First-principles data

* Si: the Si(001) surface with 1 C, 2 Ge and 1 H added, structure 307de5: r²SCAN energy relative to the starting structure -2.89 eV